Compound  Symmetry  Case  Theory  Result
TlAlCl4  Pnma  holes  HSE06 with spin–orbit coupling  highest power factor over relaxation time (900 K) 23 ×10¹⁰ W/(m K² s)
Ti<sub>4</sub>VZn<sub>5</sub>  Pmmm  -  r²SCAN  resistivity times mean free path along worst axis 21.3 ×10⁻¹⁶ Ω m²